At the PBEsol+D3(BJ) level, an atomically thin sheet of ordered BiBr0.5I2.5 (No. 8) (4 layers) (remark: doubtful) shows an ionisation energy of 6.49 eV.

According to revPBE+D3, C substituting for N (site 1 of 2) in β-Si3N4 (P63/m) (1 in 24) has a total spin magnetic moment of the cell of 1 μB and a largest atomic spin magnetic moment of 0.677 μB.